DFT results

With HSE06, we obtain for rhombohedral BiBO$_3$ in R-3c a calculated band gap of 3.7 eV.

Calculations on orthorhombic CaTlCl$_3$ in Pnma with G0W0 with spin-orbit coupling yield a calculated band gap of 6.6 eV.